formula & system & functional & minimum Ni-C distance [Å] & R_Ni–N [Å] \\
\hline
gaseous Ni(CO)3(py)⁻ & doublet, in loosely held pieces, anion of: tricarbonyl(pyridine)nickel & ωB97X-D3(BJ) & 1.773 & 6.433 \\